First-principles data

DFT (PBEsol) gives Cd7Li (P-6m2, No. 187) (remark: doubtful) a mean distance from the Cd site to its 12 nearest neighbours of 3.066 Å.
r2SCAN meta-GGA predicts that CdTlMg10 (C2, No. 5) has a mean distance from the Cd site to its 12 nearest neighbours of 3.138 Å.